DFT results

SnHfN2 in Ima2; PET-OMat-S (machine-learned potential); mean atomic volume 17.4 Å³/atom
Nb1 O5 P1 in P4/nmm, No. 129; HSE06 hybrid DFT; computed largest energy gap near the Fermi level 4.912 eV; computed energy separation between the highest filled and lowest empty states 4.912 eV
C2 Hf1 Si1 in P3m1, No. 156, substitutional phosphorus impurity at the carbon site (site 3 of 6), dopant: P, 16.7%; r2SCAN meta-GGA; computed energy separation between the highest filled and lowest empty states 0.000 eV
ordered Hf0.5Zr0.5N in P-3m1, No. 164, neutral hafnium vacancy (site 1 of 2), supercell size: 36 atoms; DFT (PBEsol); mean outward relaxation of the nearest neighbours around the defect 0.090 Å; displacement d_max of the most displaced host atom 0.095 Å
hcp Ag(0001) slab, 11.8-Å-thick slab; DFT-LDA; E_surf 1.14 J/m2 [experimental value: Ag (Fm-3m): mean surface energy 1.13 J/m²]
cubic BaTiO3; PBE0; computed E_gap 3.85 eV [experimental value: band gap 3.41 eV (thermal gap from high-temperature equilibrium conductivity (above 600 C), conductivity minimum vs PO2)]
S2 Ta1, isolated sheet; DFT-LDA; electronic DOS in a window of about ±0.4 eV centered on the Fermi energy 0.461 states/eV per atom
C1 Si3 in P3m1, No. 156; DFT-LDA (remark: doubtful: it includes the strain energy of another functional's geometry); formation enthalpy 0.32 eV atom⁻¹